Calculated properties

Compound, Space group, System, Method, Remark, E_f [eV]
Se₂Te₃Y₆, No. 12, "neutral yttrium vacancy (next to 3 Se and 3 Te), 33-atom cell, from the pure elements", HSE06 hybrid DFT, doubtful: it includes the strain energy of another functional's geometry, 1.0
As₆Mo₃Nb, No. 8, "neutral molybdenum vacancy (next to 6 As, 3 Mo and 2 Nb), 30-atom cell, from the pure elements", HSE06 hybrid DFT, doubtful: it includes the strain energy of another functional's geometry, 2.8
NaO₆Pb₂Sc, No. 146, "neutral oxygen vacancy (site 1 of 2), 30-atom cell, from the pure elements", r2SCAN meta-GGA, -, 2.2
NaAlSe2, I-42d, "neutral Se vacancy, 32-atom cell, from the pure elements", r2SCAN+D3(BJ)-ATM, -, 3.3
BiGaSe₃, No. 2, "neutral gallium vacancy, 30-atom cell, from the pure elements", GGA-PBEsol, -, 2.9
Al₄As₆Ga₃Sb, No. 44, "neutral gallium vacancy (site 2 of 3), 28-atom cell, from the pure elements", r2SCAN meta-GGA, -, 3.8
PbCdSn2Se4, P2/m, "neutral Sn vacancy (site 2 of 2), 32-atom cell, from the pure elements", HSE06 hybrid DFT, doubtful: it includes the strain energy of another functional's geometry, 0.8
S₈Sn₂TiW, No. 12, "neutral sulfur vacancy (next to 2 Sn and 1 Ti), 24-atom cell, from the pure elements", r2SCAN+SOC, doubtful: it includes the strain energy of another functional's geometry, 0.7
GaAl2P3, P3m1, "neutral P vacancy (next to 4 Al), 24-atom cell, from the pure elements", DFT-LDA, -, 4.0
Cd₂Pb₃S₅, No. 12, "neutral cadmium-on-lead antisite defect (site 2 of 2), 30-atom cell, from the pure elements", HSE06 hybrid DFT, doubtful: it includes the strain energy of another functional's geometry, -0.1
Ge₃Si₄Sn₅, No. 156, "neutral silicon vacancy (site 1 of 4), 36-atom cell, from the pure elements", vdW-DF2, doubtful: it includes the strain energy of another functional's geometry, -1.3
ordered Mg₀.₅Cd₀.₂₅Zn₀.₂₅O, No. 123, "neutral zinc vacancy, 32-atom cell, from the pure elements", MACE-MPA-0 (machine-learned potential), -, 2.3